DFT results

[r2SCAN+rVV10] Ru4TeSe7 (R3): ρ = 8.27 g/cm³, E_coh per atom = 4.53 eV atom⁻¹
[r2SCAN+rVV10] LiPaO₃ (R3̄): ρ = 6.98 g/cm³, energy relative to competing phases = 232 meV per atom, E_coh per atom = 6.63 eV atom⁻¹
[r2SCAN] B₃As₂P (Cc): ρ = 4.55 g/cm³, energy relative to competing phases = 27 meV per atom, E_coh per atom = 4.82 eV atom⁻¹
[r2SCAN] Ca₄Mg₃₁Al₆ (P321): ρ = 1.91 g/cm³, energy relative to competing phases = 35 meV per atom, E_coh per atom = 2.08 eV atom⁻¹, D(EF) = 0.41 per eV per atom
[r2SCAN] LiY₃Sc₄Si₃Te (P4/nmm): ρ = 4.00 g/cm³, energy relative to competing phases = 44 meV per atom, E_coh per atom = 4.65 eV atom⁻¹, D(EF) = 0.53 per eV per atom
[r2SCAN] Ti₄V₂C₅ (C2/m): ρ = 5.04 g/cm³, energy relative to competing phases = 7 meV per atom, E_coh per atom = 6.88 eV atom⁻¹, D(EF) = 0.32 per eV per atom
[r2SCAN] LaCuGe (P6₃/mmc): ρ = 6.91 g/cm³, energy relative to competing phases = -58 meV per atom, E_coh per atom = 4.65 eV atom⁻¹, D(EF) = 0.19 per eV per atom
[r2SCAN] CoSbTe (P2₁/c): ρ = 8.16 g/cm³, energy relative to competing phases = -20 meV per atom, E_coh per atom = 3.36 eV atom⁻¹, D(EF) = 0.21 per eV per atom; vs expt.: CoSbTe (marcasite type, Pnnm): density 8.11 g/cm³ (298 K, X-ray density)
[r2SCAN] Li₁₅FeO₇N (Cm): ρ = 2.43 g/cm³, energy relative to competing phases = 171 meV per atom, E_coh per atom = 3.82 eV atom⁻¹
[r2SCAN] NaMg2Hf2Ta (P-6m2): ρ = 7.42 g/cm³, energy relative to competing phases = 170 meV per atom, E_coh per atom = 4.03 eV atom⁻¹, D(EF) = 0.60 per eV per atom
[r2SCAN+rVV10] Cd₃TeI₄ (I4̄m2): ρ = 5.11 g/cm³, energy relative to competing phases = 30 meV per atom, E_coh per atom = 2.17 eV atom⁻¹
[r2SCAN+rVV10] Al₂VS₄ (P3̄m1): ρ = 2.77 g/cm³, energy relative to competing phases = 15 meV per atom, E_coh per atom = 4.80 eV atom⁻¹
[r2SCAN] Mn₂Fe₈Hg₃ (P4̄m2): ρ = 9.95 g/cm³, energy relative to competing phases = 64 meV per atom, E_coh per atom = 3.41 eV atom⁻¹, D(EF) = 0.65 per eV per atom
[r2SCAN] ZrTiWN₄ (P2/m): ρ = 7.73 g/cm³, E_coh per atom = 6.57 eV atom⁻¹, D(EF) = 0.37 per eV per atom
[r2SCAN] PaBeAl₃C₄ (Cm): ρ = 5.98 g/cm³, energy relative to competing phases = 137 meV per atom, E_coh per atom = 5.92 eV atom⁻¹
[r2SCAN] RuNbO₄ (Pbcn): ρ = 6.49 g/cm³, E_coh per atom = 6.10 eV atom⁻¹